DFT results

Ru(CH₃CH)(a) → Ru(a) + CH₃CH(a) on the (101̄1) face of ruthenium
functional: rev-vdW-DF2
remark: this method missed its lab check; an earlier saddle may be higher
Ea from the adsorbed reactant: 0.27 eV

reaction WHCp2* → WH(Cp)* + (Cp)* on W(110)
functional: RPBE//rev-vdW-DF2
Ea from the adsorbed reactant: 0.10 eV

reaction star-C4* → CCC* + C* on Al/Rh-terminated RhAl(110), star-C4: three bare carbon atoms around a fourth
functional: optB88-vdW//rev-vdW-DF2
remark: the same calculation in rev-vdW-DF2 missed its lab check
Ea from the adsorbed reactant: 0.88 eV

the reaction CH3NCH2CHN(CH2)CH3* → CH3NCH2CH* + CH3NCH2* on Ni/Si-terminated NiSi(111)
functional: optB88-vdW//rev-vdW-DF2
remark: the same calculation in rev-vdW-DF2 missed its lab check
Ea from the adsorbed reactant: 0.87 eV